Calculated properties

## single Rh adatom at a B-type step on Rh(111) with 50% Ge in the edge row, at every other site
transition-state theory on r2SCAN+rVV10 with PBEsol's prefactor results
remark: this method missed its lab check on barriers; the adatom is metastable, as it's lower once it enters or rearranges the surface; the slab's magnetism may be an artefact; the added element's arrangement is assumed
single-path hop rate of a step-attached adatom along the step foot at 25 °C: 0.78 s⁻¹
single-path hop rate of a step-attached adatom along the step foot at 100 °C: 240 s⁻¹
single-path hop rate of a step-attached adatom along the step foot at 250 °C: 170000 s⁻¹
single-path hop rate of a step-attached adatom along the step foot at 400 °C: 6.5e+06 s⁻¹

## Ni monomer at an A step (square microfacet) on Ru(0001)
transition-state theory on RPBE with PBEsol's prefactor results
remark: the same calculation in r2SCAN+rVV10 missed its lab check on barriers
single-path hop rate of a step-attached adatom along the step foot at 25 °C: 18 s⁻¹
single-path hop rate of a step-attached adatom along the step foot at 100 °C: 3800 s⁻¹
single-path hop rate of a step-attached adatom along the step foot at 250 °C: 1.7e+06 s⁻¹
single-path hop rate of a step-attached adatom along the step foot at 400 °C: 5.1e+07 s⁻¹